First-principles data

[r²SCAN] gamma-Si₃N₄ (remark: doubtful: it includes the strain energy of another functional's geometry): ΔE (vs. I4̄3d phase) = 68.03 meV per atom